Rh thermal ALD on Rh(111) with RhH(PF3)4 as the precursor and CH3CH(CH3)OH as the co-reactant, doses: 10 Pa for 2 s then 100 Pa for 10 s, with 5 s purges by a mean-field microkinetic model on optB88-vdW//rev-vdW-DF2 (worse than guessing on published processes) (remark: this model missed its lab check; no growth of Rh, with solid C favoured; that may be false, as this functional puts deposition too far uphill; the precursor alone deposits more if its residues can form a compound) -> net Rh atom uptake per ALD cycle at 300 °C 0.022 atoms/nm², net Rh atom uptake per ALD cycle at 400 °C 0.027 atoms/nm²